DFT results

Calculations on monoclinic BaSiBO₄F [P2₁/c] with DFT-r2SCAN yield a magnetization M of 0.00 μB per atom.

Calculations on monoclinic Ge₂MoO₇ [Cm] with DFT-r2SCAN yield a ρ of 3.55 g/cm3, a signed distance to the hull of all other phases (positive above) of 90 meV atom⁻¹ and an E_coh per atom of 5.16 eV/atom.

With HSEsol, we obtain for monoclinic Al₇BeMgAg₇Te₁₆ [P2] a computed VBM–CBM gap of 1.83 eV.

With DFT-r2SCAN, we obtain for Fe4AlSb2 [I4/mcm] a largest site-resolved magnetic moment of 2.58 μB, a saturation magnetization of 1.00 T, a magnitude of the spin polarization at the Fermi level of 60 % and a ferromagnetic stabilization energy relative to the lowest competing magnetic order of 41 meV per magnetic atom.